{"compound": "CaGeF6", "space_group": "Fm-3m, no. 225", "method": "PET-MAD-S 1.6+D3(BJ) (machine-learned potential)", "arithmetic mean of the Voigt and Reuss shear moduli [GPa]": 25.82, "E_Hill [GPa]": 68.47, "C11 [GPa]": 175.5, "C12 [GPa]": 10.53, "C44 [GPa]": 8.64, "Poisson's ratio (Hill)": 0.326}
{"compound": "Mg2LaYNi4Ga4", "space_group": "C2/m, no. 12", "method": "vdW-DF3-opt2", "volume [Å^3/atom]": 17.1}